Computed values

We ran r²SCAN+U on a native O interstitial in CoNi3La8O16 in Pmma and found that its volume that one added O atom takes up is 8.8 Å³, its change of the cell's net moment with one O atom added is 0.00 μB and its size of the change of volume on adding one O atom is 8.8 Å³.
We ran r²SCAN on interstitial O in BaSr11Fe8O24 in C2/m and found that its volume that one added O atom takes up is -0.8 Å³, its change of the cell's net moment with one O atom added is 1 μB and its size of the change of volume on adding one O atom is 0.8 Å³.